First-principles data

compound & symmetry & method & remark & highest optical phonon frequency at Γ [cm⁻¹] \\
\hline
orthorhombic WNbIr2Co4 & Amm2, No. 38 & PET-OMat-S (machine-learned potential) & without LO-TO splitting & 264 \\